DFT results

Calculations on a film of pyrochlore-type La2Zr2O7(110) on cubic ZnS(110) with r2SCAN+rVV10 with HSE06 band edges yield a valence offset (film less substrate) of -1.49 eV and a conduction offset (film less substrate) of 0.650 eV.
In the lab, the interface of Ge with GaP shows a valence band offset of 0.8 eV (in size, photoemission) and a conduction band offset of 0.77 eV (in size, (110) face, amorphous Ge on GaP(110), photoemission). Calculations on a film of cubic GaP(110) on cubic Ge(110), lattice match 3 with r2SCAN+rVV10 with HSE06 band edges yield a valence offset (film less substrate) of -1.12 eV and a conduction offset (film less substrate) of 0.423 eV.
With r2SCAN+rVV10 with HSE06 band edges, we obtain for a film of tetragonal BaS3(001) on monoclinic SrSiO3(10-1) a valence offset (film less substrate) of 3.08 eV and a conduction offset (film less substrate) of -0.927 eV.
Calculations on a film of cubic InSb(100) on B1 MgO(100) with r2SCAN+rVV10 with HSE06 band edges yield a valence offset (film less substrate) of 3.26 eV and a conduction offset (film less substrate) of -3.34 eV.